First-principles data

crystal  symmetry  case  theory  remark  result
Li2RaGeSe4  I-42m  neutral Ra vacancy, 32-atom cell  r²SCAN  doubtful  net spin moment of the cell 1.925 μB
rhombohedral ScIn₃GaN₅  R3m, No. 160  neutral N monovacancy (V_N) (next to 1 Ga and 3 In), 30-atom cell  PBEsol  doubtful  net spin moment of the cell 0.119 μB; largest spin moment on one atom 0.011 μB
orthorhombic Mg₃HgS₄  Cmmm, No. 65  substitutional As on the S site (As_S) (next to 2 Hg and 4 Mg), 1 in 16  LDA  doubtful  net spin moment of the cell 0.149 μB; largest spin moment on one atom 0.053 μB
Ca2MnSbO6  C2/m  neutral Sb vacancy, 40-atom cell  PBEsol  not the ground state  net spin moment of the cell 11 μB; largest spin moment on one atom 2.382 μB